Task: estimate the harmonic transition-state theory on rev-vdW-DF2 result for the surface reaction SiCl2CH3* → CH3* + SiCl2* on the Si termination of HfSi(210) indexed with b < c < a (remark: this method missed its lab check on barriers).
Answer: log10 of the forward rate constant in s⁻¹ (200 °C) -0.8, log10 of the forward rate constant in s⁻¹ (300 °C) 1.6, log10 of the forward rate constant in s⁻¹ (400 °C) 3.3 and log10 of the backward rate constant in s⁻¹ (300 °C, per site at unit coverages) 8.8

Q: What does harmonic transition-state theory on rev-vdW-DF2 give for the HCOOH* → HCO* + OH* step on acac-precovered Rh(111) (1.9 acac nm⁻²) (1.57 nm² cell, acac: acetylacetonate) (remark: this method missed its lab check on clean surfaces' barriers)?
A: The log10 of the forward rate constant in s⁻¹ (200 °C) is 8.4, the log10 of the forward rate constant in s⁻¹ (300 °C) is 9.1, the log10 of the forward rate constant in s⁻¹ (400 °C) is 9.5 and the log10 of the backward rate constant in s⁻¹ (300 °C, per site at unit coverages) is 8.8.

Task: estimate the harmonic transition-state theory on rev-vdW-DF2 result for the reaction Si(CH3)(CHCH2)* → SiCH3* + CH2CH* on Al/Cu-terminated η2-CuAl(001) (axes b < c < a) (remark: this method missed its lab check on barriers).
Answer: log10 of the forward rate constant in s⁻¹ (200 °C) 1.8, log10 of the forward rate constant in s⁻¹ (300 °C) 4.0, log10 of the forward rate constant in s⁻¹ (400 °C) 5.5 and log10 of the backward rate constant in s⁻¹ (300 °C, per site at unit coverages) 5.2

Task: estimate the harmonic transition-state theory on optB88-vdW//rev-vdW-DF2 result for the reaction Ir(MeCp)(chd)* → Ir(MeCp)* + chd* on Ir(211) precovered with 7.7 O per nm² (1.82 nm² cell, chd: 1,3-cyclohexadiene) (remark: the same calculation in rev-vdW-DF2 missed its lab check on clean surfaces' barriers; an adsorbate's ring lies on the surface, and has nearly left its metal; an adsorbed state may be short-lived; the barrier may be far too high, as the path may not begin at the reactant's lowest pose; DFT didn't follow the whole path; may be too fast, as any rise to the separated fragments isn't counted).
Answer: log10 of the forward rate constant in s⁻¹ (200 °C) 7.0, log10 of the forward rate constant in s⁻¹ (300 °C) 8.3 and log10 of the forward rate constant in s⁻¹ (400 °C) 9.2

Q: What does harmonic transition-state theory on r2SCAN+rVV10//rev-vdW-DF2 give for the decomposition of Si2H6* to SiH3SiH2* + H* over Co/Si-terminated CoSi(100) in the presence of preadsorbed atomic chlorine (8.5 atoms/nm²) (1.17 nm² of surface per periodic cell) (remark: the same calculation in rev-vdW-DF2 missed its lab check on clean surfaces' barriers; the surface itself rearranges; it may split as it lands; the layer rearranges into a higher form than its reference, and a lower one may exist; the slab's lower magnetic state isn't used)?
A: The log10 of the forward rate constant in s⁻¹ (200 °C) is 1.3, the log10 of the forward rate constant in s⁻¹ (300 °C) is 3.0 and the log10 of the forward rate constant in s⁻¹ (400 °C) is 4.1.

Task: estimate the harmonic transition-state theory on RPBE//rev-vdW-DF2 result for the HCOOH* → HCOO* + H* step on the (0001) facet of Ru precovered with 1.3 COD per nm² (1.59 nm² cell, cod: 1,5-cyclooctadiene).
Answer: log10 of the forward rate constant in s⁻¹ (200 °C) 12.0, log10 of the forward rate constant in s⁻¹ (300 °C) 12.2, log10 of the forward rate constant in s⁻¹ (400 °C) 12.4 and log10 of the backward rate constant in s⁻¹ (300 °C, per site at unit coverages) 3.4

Q: What does harmonic transition-state theory on optB88-vdW//rev-vdW-DF2 give for the bond-breaking step that turns adsorbed COOH into adsorbed CO2 plus hydrogen adatom on Si/Ti-terminated Ti5Si3(0001) (remark: the same calculation in rev-vdW-DF2 missed its lab check on barriers; the program warned about an electronic state)?
A: The log10 of the forward rate constant in s⁻¹ (200 °C) is 6.3, the log10 of the forward rate constant in s⁻¹ (300 °C) is 7.5, the log10 of the forward rate constant in s⁻¹ (400 °C) is 8.3 and the log10 of the backward rate constant in s⁻¹ (300 °C, per site at unit coverages) is -7.6.

Task: estimate the harmonic transition-state theory on r2SCAN+rVV10//rev-vdW-DF2 result for CH3C(CH2)N* dissociation to CH3CN* and CH2* on the Si-terminated CoSi2(111) surface at a precoverage of 5.4 N nm⁻² (1.12 nm² of surface per periodic cell) (remark: the same calculation in rev-vdW-DF2 missed its lab check on clean surfaces' barriers; the surface itself rearranges; the layer has a lower arrangement that the search missed; the barrier may be too high, as the path starts above the reactants' lowest state; may include a further rebuilding of the surface; the layer is metastable).
Answer: log10 of the forward rate constant in s⁻¹ (200 °C) -17.1, log10 of the forward rate constant in s⁻¹ (300 °C) -11.8 and log10 of the forward rate constant in s⁻¹ (400 °C) -8.1